Computed values

RPBE predicts that Y2O3 in Ia-3 (bixbyite-type structure, in tension along [100], other stresses relaxed) (remark: not checked against measurements; in r2SCAN an instability sets in before the peak; the crystal gives way abruptly) has an engineering tensile strain at the peak stress of 21.2 %.
HISS gives an O vacancy–H complex in the interface region of Al2O3 on the In-terminated (001) surface of InP (0.1 Å into the amorphous Al2O3 from interface 1, the upper cation-terminated (001) face of InP against Al2O3) (remark: one site in one model; one charge is only metastable; includes a wider rearrangement of the stack; the same calculation in HSE06 missed its lab check) a transition level above valence band of InP (0/-1) of 1.96 eV.
r2SCAN+rVV10 predicts that a shorted capacitor of wurtzite Al0.67Sc0.33N (0001) between Ti-ended TiN(111) electrodes (8 cation planes thick, ordered alloy with zigzag chains of the rarer cation, rock-salt TiN strained to fit the film, abrupt single-domain model, polarized from bottom to top, with one added H atom in the layer of cation plane 6 from the bottom, one per 55 Å², neutral cell, planes counted from the interface that the polarization points away from) (remark: not checked against measurements; the electrode is strained by up to 5.6%) has a mean cation Bader charge in cation plane 1 of 2.14 e, a mean cation Bader charge in cation plane 2 of 2.23 e, a mean cation Bader charge in cation plane 3 of 2.23 e, a mean cation Bader charge in cation plane 4 of 2.23 e, a mean cation Bader charge in cation plane 5 of 2.23 e and a mean cation Bader charge in cation plane 6 of 2.23 e.
DD-PBE0 on HSE06 geometries predicts that a N–Sr defect pair (N_{O}–Sr_{Hf}) in ordered Hf0.5Zr0.5O2 in #7 (polar orthorhombic phase, Hf and Zr in alternate (001) planes, charge 0, spin 1/2, on the O site with 2 Hf and 1 Zr at a mean 2.11 Å, about C1 symmetry, nucleus: Hf with 7 O at 1.99 to 2.64 Å and 1 N at 2.17 Å, 2.17 Å from the atom with the most spin) has a net spin on the atom (in its Voronoi cell) of -0.003 electrons.
harmonic transition-state theory on RPBE//rev-vdW-DF2 gives the reaction CH3CH2OH* → CH3CHOH* + H* on Mo(110) precovered with 5.3 I per nm² (1.12 nm² cell) (remark: the barrier may be too high, as the path starts above the reactants' lowest state) a log10 of the reaction probability per collision from the gas (300 °C, if the layer doesn't block it) of -16.7.
harmonic transition-state theory on optB88-vdW//rev-vdW-DF2 gives NiI2(a) → NiI(a) + I(a) on the Al-terminated (10-11) face of Ni2Al3 (remark: the same calculation in rev-vdW-DF2 missed its lab check on barriers) a log10 of the forward rate constant in s⁻¹ (200 °C) of 11.6, a log10 of the forward rate constant in s⁻¹ (300 °C) of 11.8, a log10 of the forward rate constant in s⁻¹ (400 °C) of 11.8 and a log10 of the backward rate constant in s⁻¹ (300 °C, per site at unit coverages) of 11.1.
rev-vdW-DF2 predicts that solid Fe(C11H16N)2 (C11H16N has SMILES c1cc[c-](CN2CCCCC2)c1) (molecular crystal, space group P21/c, Z = 2 in the primitive cell) has a density of 1.327 g/cm³, a lattice constant along the unique axis of 11.317 Å and a lowest optical phonon wavenumber at Γ of 29 cm-1.
r2SCAN predicts that an In atom (bonded to 5 O and 1 H; to 6 O without the defect; 2.28 Å from the defect) at an O vacancy with one H 3.6 Å away (charge -1; as H on metal; the missing O was bonded to 3 In; the metals nearest to the vacant site are Ga at 1.7 Å, In at 1.7 Å, In at 2.3 Å, In at 3.1 Å and In at 3.1 Å) in amorphous In-Ga-Zn oxide (In:Ga:Zn = 3:1:1) (remark: such values missed their lab check, which had only other elements; a learned potential made the glass; it may ionize in a larger cell; metals trap two of the electrons, and in HSE06 such forms are almost never as stable as charge +1) has a quadrupole coupling C_Q of ¹¹⁵In of -318 MHz and a field-gradient asymmetry η of 0.53.
r2SCAN molecular dynamics gives a recoiling N atom in Si3N4 (β-Si3N4 structure, on a threefold axis, bonded to 3 Si, 182-atom cell at 0 K, kicked along [-0.96 1 -0.04 0.97], 15° from pointing at a bonded neighbour, on a line that passes 0.5 Å from the Si atom 1.7 Å ahead, one trajectory after a recoil of 42.8 eV) a time of the highest potential energy of 53.3 fs, a distance of the struck atom from its site (at the highest potential energy) of 2.65 Å, a closest N-N approach in the cell of 1.19 Å, a closest N-Si approach in the cell of 1.05 Å and a closest Si-Si approach in the cell of 2.14 Å.
harmonic transition-state theory on RPBE//rev-vdW-DF2 predicts that the reaction Ni(CH3CH(CH2)NC(CH3)NCH(CH3)CH3)(iPr-amd)* → Ni(iPr-amd)* + CH3CH(CH2)NC(CH3)NCH(CH3)CH3* on Ni/Si-terminated NiSi(010) (axes b < a < c) (iPr-amd: N,N'-diisopropylacetamidinate) (remark: the surface itself rearranges; may include a sideways shift of the top layer, which this method favours; no saddle, as the path falls straight to the products) has a log10 of the forward rate constant in s⁻¹ (200 °C) of 11.4, a log10 of the forward rate constant in s⁻¹ (300 °C) of 11.6 and a log10 of the forward rate constant in s⁻¹ (400 °C) of 11.7.
PBEsol gives aluminum arsenide in #216 (stretched along [221], otherwise unconstrained) (remark: the same calculation in r2SCAN missed its lab check) an ideal tensile strength (first peak of the true stress) of 14.2 GPa.
HSE06 on r2SCAN geometries predicts that a Zn atom (bonded to 4 O; 2.93 Å from the defect) at interstitial H (charge -1; as H on metal; nearest metals Zn at 1.7 Å, Zn at 1.7 Å, Zn at 2.9 Å, Zn at 3.1 Å and Zn at 3.2 Å) in amorphous In-Zn-O with In:Zn = 1:5 (remark: such values missed their lab check; a learned potential made the glass; usually not the lowest form at this charge) has a quadrupole coupling C_Q of ⁶⁷Zn of -29.6 MHz.